| formula | symmetry | theory | mean density of states in a window of roughly ±0.2 eV centred on EF [states/eV per atom] |
|---|---|---|---|
| CoAuBi3 | P21/m | r²SCAN | 0.557 |